At the HSE06-D3(BJ)//r2SCAN+rVV10 with a CCSD(T) cluster correction level, the etch step (*NH)SiF2(CH3) + HCl(g) → *NH2 + SiClF2(CH3)(g) (HCl breaking the last Si-N back bond) on α-cristobalite SiO$_{2}$(101) surface with 4.9 single silanols/nm² (simulation cell of 1.63 nm²) (remark: r2SCAN+rVV10 missed its lab check on barriers; a higher saddle may lie on the way; the saddle covers only a later part of the step) shows an energy barrier from the adsorbed reactants to the transition state of 0.52 eV, a transition-state energy minus the sum of the isolated reactant energies of 0.24 eV and a ΔE$_{overall}$ (maximum of later-state minus earlier-state energy, incl. desorption) of 0.52 eV.